We ran MACE-MPA-0 (machine-learned potential) on MnGa4 (Im-3m) (+2.4% biaxial strain in the (001) plane) and found that its energy relative to the unstrained cell is 8.407 meV/atom and its mean in-plane stress, positive in tension is 3.022 GPa.

We ran PET-OMat-S (machine-learned potential) on a sheet of CrTe2 (-0.8% uniaxial strain along a shortest lattice vector) and found that its energy relative to the unstrained cell is 0.217 meV/atom and its uniaxial stress, positive in tension is -0.192 N/m.

We ran MACE-MPA-0 (machine-learned potential) on MgSiAs2 (R-3m) (+3% biaxial strain in the (0001) plane) and found that its energy relative to the unstrained cell is 13.17 meV/atom and its mean in-plane stress, positive in tension is 3.490 GPa.

When a sheet of Al5InTe3Se3 (+1% biaxial strain in its plane) is calculated with MACE-MPA-0 (machine-learned potential), the energy relative to the unstrained cell is 1.479 meV/atom and the mean in-plane stress, positive in tension is 0.665 N/m.

We ran PET-OMat-S (machine-learned potential) on Zn5S3Se2 (#160) (uniaxial [1-100] strain of +2.4%, laterally clamped) and found that its energy relative to the unstrained cell is 4.022 meV/atom and its uniaxial stress, positive in tension is 2.447 GPa.

We ran DFT (PBEsol) on β-Si3N4 (+1.6% equibiaxial strain in (11-20)) and found that its energy relative to the unstrained cell is 7.653 meV/atom and its mean in-plane stress, positive in tension is 7.224 GPa.

When WMoO6 (#38) (uniaxial [010] strain of -1.5%) is calculated with PET-OMat-S (machine-learned potential), the energy relative to the unstrained cell is 1.620 meV/atom and the uniaxial stress, positive in tension is -2.424 GPa.

We ran DFT (PBEsol) on HfWTi2O8 (#65) (uniaxial [100] strain of -3%) (remark: doubtful) and found that its energy relative to the unstrained cell is 15.09 meV/atom and its uniaxial stress, positive in tension is -14.78 GPa.

We ran GFN1-xTB (tight binding) on Al4PAs2Sb (#25) (uniaxial [001] strain of +0.5%) and found that its energy relative to the unstrained cell is 0.093 meV/atom and its uniaxial stress, positive in tension is 0.261 GPa.

When Li2NbBiO6 (#146) (+1.5% equibiaxial strain in (0001)) is calculated with MACE-MPA-0 (machine-learned potential), the energy relative to the unstrained cell is 3.772 meV/atom and the mean in-plane stress, positive in tension is 3.162 GPa.

When hcp Mg (#194) (uniaxial [11-20] strain of +1.5%) is calculated with MACE-MPA-0 (machine-learned potential), the energy relative to the unstrained cell is 0.691 meV/atom and the uniaxial stress, positive in tension is 0.629 GPa.

We ran rigid-ion Morse (force field) on Ba2ZrTiO6 (#123) (+2% equibiaxial strain in (110)) and found that its energy relative to the unstrained cell is 9.491 meV/atom and its mean in-plane stress, positive in tension is 5.298 GPa.